Computed values

Within HSE06-D3(BJ)//r2SCAN+rVV10, the etch step (*O)SiF3 + PF5(g) → *OPF4 + SiF4(g) (PF5 breaking the last Si-O back bond; once the site has reacted with 2 HF) on amorphous SiO2 with a surface OH density of 4.1 nm⁻² (surface Si with pre-reaction bonds to F of 1.56, 1.57 and 1.57 Å and to O of 1.60 Å, of which the 1.60 Å one breaks, lateral cell area 1.45 nm²) (remark: one patch of a glass that a learned potential made; one site of one small amorphous model; the surface is metastable, as it has a lower form) is found to have a calculated gap between the highest occupied and lowest unoccupied levels of the thin slab before reaction, including surface states of 7.52 eV, a highest occupied orbital energy of the initial slab on the absolute vacuum scale of -9.15 eV, an E_LUMO (slab, before reaction, vs. vacuum) of -1.62 eV, a calculated thin-slab energy gap at the reaction saddle point, taking surface states into account of 7.46 eV, a calculated electronic band gap of the thin slab model at the end of the step, including surface states, with any evolved gas removed of 7.44 eV and an E_HOMO − E_vac of the slab (after the step, any gaseous product desorbed) of -8.89 eV.
the gas-phase dissociation SiF4(NHMe2)⁺ (in loosely held pieces) → SiF3(NHMe2)⁺ + F was studied in ωB97M-V//ωB97X-D3(BJ) (remark: not checked against measurements), where its ΔE_diss(0 K) equals 3.28 eV.
V_La in hexagonal La2O3 (total spin moment of 1 μB in the 0 charge state and 0 μB in the -1 charge state, with a metastable structure in the -1 charge state) was studied in DD-r2SCAN (remark: the same atoms are lower as another defect; the host also self-traps holes; such values missed their lab check), where its vertical absorption energy for exciting a valence band electron to the defect at charge 0 equals 3.14 eV.
Within HSE06, V_O with 2 added H near the a-HfO2/a-InGaZnO4 interface (z = 5.7 Å into amorphous HfO2, with z = 0 at interface 1) (remark: one site in one model) is found to have a net spin magnetic moment in charge state 0 of 0.00 Bohr magnetons.
a freestanding HfO2 membrane with (101) faces and 5 cation layers, derived from the tetragonal P42/nmc polymorph (Miller indices referred to a 3.6 × 3.6 × 5.2 Å cell, 6 H2O adsorbed per 45 Å² surface cell on each side) was studied in r2SCAN+rVV10 (remark: not checked against measurements), where its cation sublattice layer spacing L1–L2 (L1 at the surface, both faces averaged) equals 2.966 angstrom and its cation sublattice layer spacing L2–L3 (L1 at the surface, both faces averaged) equals 2.949 angstrom.
A C atom (bonded to 3 H and C; one of 3 alike) of intact adsorbed GaEt3 on TiN(111) slab capped by a complete O plane in place of the next N plane, with one O–H bond per three capping O atoms (surface concentration Γ = 1.08 nm⁻²) was studied in RPBE ΔSCF on r2SCAN+rVV10 geometries (remark: not checked against measurements; an idealized termination; the hole is probably overscreened in this small cell), where its C 1s BE shift referenced to C with 3 H and one C as bonded neighbours in triethylgallium vapour, after addition of the adsorbate-free substrate's work function equals -1.87 eV.
the gas-phase dissociation AlMe2(AsH3)⁻ → AlMe(AsH3)⁻ + CH3 was studied in ωB97M-V//ωB97X-D3(BJ) (remark: not checked against measurements), where its ΔE_diss(0 K) equals 2.80 eV.
Within ωB97X-D3(BJ), the reactant complex of the gas-phase reaction WF6 + Si(OSiH3)3 → WF5 + SiF(OSiH3)3 (doublet; second reactant: a molecular model of an E′ centre, which is a threefold Si with an unpaired electron; surface modeled: silica) is found to have a ΔS(298 K, 1 bar) relative to separated reactants of -162.1 J/(mol K), a Hirshfeld group charge Q of the atoms originating from the first reactant of 0.11 e and a sum of atomic spin populations over the first reactant of 0.00.
Cr_Ga in β-Ga2O3 (octahedral Ga site, neutral, 3 unpaired electrons, 1e20 defects/cm³, 300 K, relaxation-time approximation) was studied in PBEsol (partly with r2SCAN force constants) + T-matrix and Boltzmann transport (remark: the same calculation in r2SCAN missed its lab check; leaves out scattering by the defect's spin or reorientation), where its vibrational frequency below which modes carry 50% of the phonon heat flux equals 2.2 THz and its phonon mean-free-path threshold below which 50% of heat conduction occurs equals 75 nm.
A Ga atom (bonded to 5 O; 2.99 Å from the defect) at interstitial H (charge +1; as a hydroxyl; nearest metals In at 2.4 Å, Zn at 2.5 Å, Zn at 2.6 Å, In at 2.6 Å and Ga at 2.7 Å) in InGaZnO4 with an amorphous structure was studied in r2SCAN (remark: not checked against measurements; a learned potential made the glass; without the cell's charged background, about 0.2 eV higher per unit of positive charge; with the core hole its sign may differ), where its initial-state chemical shift of the Ga 1s binding energy from its mean in the defect-free film equals -0.18 eV and its initial-state contribution to the Ga 1s binding energy shift, referenced to the same atom with no defect present equals 0.13 eV.
Within HSE06 on r2SCAN geometries, Ge (Fd-3m) with Sb on 1.85% of the Ge sites (8.1×10²⁰ cm⁻³) (periodic array of neutral dopants, at the undoped r2SCAN lattice, no spin-orbit coupling, conduction band edge taken at L) (remark: this method missed its lab check; the sampled k-points may miss some valleys) is found to have an upward shift of the absorption onset energy (pristine host, same electron density, uniform neutralising background) of 0.474 eV, an electron optical mass in the jellium-doped pure host at equal carrier density of 0.175 m0 and a Drude plasma frequency of the pristine host with the same electron concentration and a uniform compensating background of 2.53 eV.
A Ga atom (neighbours O at 1.84, 1.84 and 1.88 Å; H at 1.55 Å; nearest metal Zn at 3.01 Å; 1.55 Å from the defect) at an O vacancy holding one H (charge -1; as H on metal; the missing O was bonded to 2 Ga and 2 Zn; nearest metals Ga at 1.4 Å, Ga at 1.7 Å, Ga at 2.1 Å, Ga at 3.0 Å and Ga at 3.6 Å) in amorphous gallium zinc oxide with an atomic Ga:Zn ratio of 5:1 was studied in HSE06 on r2SCAN geometries (remark: such values missed their lab check; a learned potential made the glass; metals trap two of the electrons, and in HSE06 such forms are almost never as stable as charge +1; the sign means little, as η is near 1), where its ⁷¹Ga quadrupole coupling constant (C_Q) equals 21.0 MHz and its electric-field-gradient (EFG) asymmetry η equals 0.90.
Within r2SCAN, the C54-TiSi2(001)/C54-TiSi2(001) interface containing F at an areal density of 6.8 × 10¹⁴ atoms/cm² (written from lowest layer to highest, close-packed rows running in the same direction, cell with a shortest and c longest) (remark: an idealized interface; a lower structure may exist) is found to have a net Bader charge per unit area of the F of -5.8 e/nm².
Within rev-vdW-DF2, CH2 adsorbed on Al-terminated θ-CuAl2(001) is found to have a q_ads (Bader) of -1.42 e, a ΔΦ_ads at an area of 1.46 nm² per adsorbate of 0.00 eV and a highest harmonic vibrational frequency of the adsorbate of 2982 1/cm.
polar orthorhombic (Pca21) HfO2 with Fe on 6.25% of the cation sites and compensating vacancies on 1.56% of the O sites (stress-free, one quasi-random Hf30Fe2O63 cell, uniform polarization reversal through the tetragonal structure) was studied in LDA (remark: the same calculation in r2SCAN+rVV10 missed its lab check; the tetragonal structure is distorted; real films switch at far lower fields), where its forward intrinsic coercive field (maximum-slope estimate from the switching path) equals 15.7 MV/cm and its intrinsic coercive field from the maximum slope of the switching path, backward equals 14.6 MV/cm.
Within PBE0-D3(BJ) on r2SCAN+rVV10 geometries, the reaction Si-H + H2O → Si-OH + H2 of one molecule with one Si-H bond in silicon-rich hydrogenated amorphous silicon nitride (SiN:H) with 13% H (modelled as Si52N56H16) (at one 1.48 Å bond picked as typical, with the attacked Si bonded to 1 H and 3 N, and the leaving H to 1 Si) (remark: barely checked against measurements; the glass is a bond-switching model; probably about 0.2 eV too low, to judge by coupled cluster on molecules) is found to have a saddle-point energy (isolated molecule + pristine glass taken as zero) of 1.31 eV and a barrier to reaction from the molecule's energetically most favourable state beside the bond of 1.82 eV.